At the PET-OMat-S (machine-learned potential) level, InAlN2 (R3m, rhombohedral) (+1.6% biaxial strain in the (10-10) plane) shows a ΔE vs. the undeformed cell of 6.324 meV atom⁻¹ and a mean in-plane normal stress in the tension-positive convention of 4.713 GPa. According to rVV10, W3MoS4Te4 (P3m1, trigonal) (-1% biaxial strain in the (0001) plane) has a ΔE vs. the undeformed cell of 2.756 meV atom⁻¹ and a mean in-plane normal stress in the tension-positive convention of -1.999 GPa. At the PET-OMAD-S (machine-learned potential) level, Li3YSc2S3Te3 (P31m, trigonal) (+1.6% biaxial strain in the (10-10) plane) shows a ΔE vs. the undeformed cell of 2.940 meV atom⁻¹ and a mean in-plane normal stress in the tension-positive convention of 1.235 GPa. According to rigid-ion Morse (force field), ilmenite nickel titanate (-0.5% uniaxial strain along [0001]) (remark: not the ground state) has a ΔE vs. the undeformed cell of 0.207 meV atom⁻¹ and a tension-positive uniaxial stress of -1.282 GPa.